{"compound": "FeOCl-type ZrNI", "system": "2D form, 1 monolayer", "method": "PBE0@PBE", "ionization energy [eV]": 6.8}